DFT results

Formula	Symmetry	Method	Formation energy [eV atom⁻¹]	experiment
orthorhombic CsTmCoS3	Cmcm, no. 63	r²SCAN+rVV10	-1.6	-
ZnSiAs2	Pmc21	r²SCAN+rVV10	-0.2	ZnSiAs2 (I-42d): formation enthalpy = -92.9 kJ/mol, or -0.241 eV/atom
monoclinic Li2Ag4Te3	P21/c, no. 14	r²SCAN+D4	-0.4	-
Li2Mn2N3	C2/m	r²SCAN	-0.5	-
alpha-aluminum oxide hydroxide	-	r²SCAN	-2.5	formation enthalpy = -999.4 kJ/mol (diaspore, 298.15 K)
orthorhombic GeSi8C9	Imm2, no. 44	r²SCAN	-0.2	-
orthorhombic CuBSe2	Pna21, no. 33	HSE	-0.2	-
rhombohedral Li2Pd3	R-3m, no. 166	r²SCAN	-0.3	-
trigonal ordered Sn0.75Ge0.25S2	P-3m1, no. 164	HSE06+D3	-0.4	-
hexagonal gallium mononitride	P63mc, no. 186	r²SCAN	-0.2	-
monoclinic NbMo4N3	C2/m, no. 12	LDA	-0.7	-
delafossite CuScO2	R-3m	r²SCAN+rVV10	-2.6	-
rhombohedral CdInPS	R3m, no. 160	HSE	-0.5	-
orthorhombic BaSnGe	P212121, no. 19	r²SCAN	-0.6	-
Hg2CdZnSeS3	P21	r²SCAN+rVV10	-0.5	-
Mg8Ag3In3	P4/mmm	GGA-PBEsol	-0.2	-